Computed values

Q: What does RPBE give for cubic ruthenium monosilicide (space group Pm-3m, #221) (uniaxial strain ⊥ (111), zero transverse strain) (remark: not checked against measurements; in r2SCAN an instability sets in before the peak)?
A: The ideal strength with lateral strains fixed at zero (first peak in true stress) is 30.5 GPa and the critical engineering strain ε_c at peak tensile stress is 48 %.